Computed values

With DFT (r2SCAN), we obtain for the (100) surface of Y3SiN4H in I4/mcm a γ_surf of 1.8 J/m^2.